Computed values

ωB97M-V//r2SCAN+rVV10 gives the ligand transfer F* + TiCl4 → Cl* + TiFCl3, which hands Cl to a top Ga atom (originally bonded to 3 F and 2 O; already with 1 Cl in place of as many F) on fluorinated β-Ga2O3(010) with 11.6 F/nm² (in-plane supercell area: 1.37 nm2) (remark: not checked against measurements; the surface is metastable, as it has a lower form) an energy of the most strongly bound state found relative to the separated reactants of -2.03 eV.
rev-vdW-DF2//r2SCAN+rVV10 predicts that the ligand transfer F* + AlCl(CH3)2 → CH3* + AlFCl(CH3), which hands CH3 to the added Al atom (originally bonded to 5 F) on alpha-AlF3 (01-12) slab with one surplus AlF3 formula unit on the surface (in-plane supercell area: 1.92 nm2) (remark: not checked against measurements) has an energy of the most strongly bound state found relative to the separated reactants of -2.72 eV and an energy of the separated products relative to the most strongly bound state found of 2.51 eV.
HSE06-D3(BJ)//r2SCAN+rVV10 predicts that the ligand transfer F* + AlF(CH3)2 → CH3* + AlF2(CH3), which hands CH3 to a top Zn atom (originally bonded to 4 F and 1 O) on fluorinated wurtzite ZnO(10-10), with 11.9 F per nm² (1.34 nm² cell) (remark: not checked against measurements; the surface is metastable, as it has a lower form) has an energy of the most strongly bound state found relative to the separated reactants of -2.45 eV and an energy of the separated products relative to the most strongly bound state found of 2.04 eV.
ωB97M-V//r2SCAN+rVV10 predicts that the ligand transfer F* + Al(CH3)3 → CH3* + AlF(CH3)2, which hands CH3 to a top Zr atom (originally bonded to 6 F) on β-ZrF4(-111) slab (in-plane supercell area: 1.80 nm2) (remark: not checked against measurements) has an energy of the most strongly bound state found relative to the separated reactants of -1.64 eV and an energy of the separated products relative to the most strongly bound state found of 1.97 eV.